| Compound | System | Method | z(I) − z(top atoms of clean surface) [angstrom] | off-site displacement of I [angstrom] | Distance from the iodine atom to its nearest ruthenium neighbor [angstrom] | Bader charge on I [e] | max. host atom displacement [angstrom] |
|---|---|---|---|---|---|---|---|
| substitutional I impurity at a lattice site 0.3 Å beneath the (10-11) surface of Ru | relaxed I position: off-site | rev-vdW-DF2 | 1.27 | 1.57 | 2.83 | -0.17 | 0.06 |